Computed values

1. Ta2Mo2CN3 (Pmm2): SCAN (remark: doubtful: it includes the strain energy of another functional's geometry) ΔHf -0.64 eV/atom
2. Mg2CdZnO4 (P-4m2): DFT (LDA) ΔHf -2.22 eV/atom
3. InSiTe3 (C2/m): r2SCAN+SOC (remark: doubtful: it includes the strain energy of another functional's geometry) ΔHf -0.30 eV/atom
4. NbWB (Cmcm): hybrid DFT (HSE06) computed VBM–CBM gap 0.00 eV
5. RaAlInTe4 (I222): hybrid DFT (HSE06) maximum first-shell Ra–neighbour separation r_max 3.730 Å
6. Ti2MoSn (Ama2): DFT (r2SCAN) density of states within about 0.2 eV of the Fermi energy 1.247 states/eV per atom
7. Ga2InAsSb2 (Imm2), +3% strain applied along the [001] axis: DFT (r2SCAN) strain-induced change in total energy 4.860 meV per atom, uniaxial stress (+ tensile, − compressive) 1.864 GPa
8. YTeBr (Pmmn), (001)-plane biaxial strain: +2%, cell clamped out of plane: DD-RSH-CAM computed direct gap Eg,dir 2.931 eV